tetragonal CuAg₂PS₄ in I-4, (100) surface, 5.5 Å slab by HSE03 → ionization potential 6.04 eV
ScAlN2, (001) film, about 8 Å thick ({100} on the underlying cubic axes), with Ga for the outermost Sc by HSE06 hybrid DFT → ionization potential 5.24 eV
trigonal Zn₂CdS₂Te in P3m1, (11-20) surface, 10.2 Å slab by WC → ionization potential 5.28 eV
orthorhombic cesium rubidium palladium selenide (CsRbPdSe₂) in Imm2, (100) surface, 3.8 Å slab by rev-vdW-DF2 → ionization potential 3.39 eV
BeCd2SeTe2 in Imm2, (100) surface, 8.4 Å film by r2SCAN meta-GGA → ionization potential 5.45 eV
calcium iodide (CaI₂), Se(I) defect in a sheet, substituted fraction x = 1/24 by r2SCAN+rVV10 → ionization potential 6.89 eV
monoclinic TlSbF₆ in C2/m, (100) surface, 15.3 Å slab by DFT-LDA → ionization potential 8.94 eV
orthorhombic Ga₃In₂P₄As in Imm2, (100) surface, 4.0 Å slab by HSE06 hybrid DFT → ionization potential 5.67 eV